[DFT-HSE06] Ni7PtSn8 (space group No. 164): volume per atom = 17.3 Å³/atom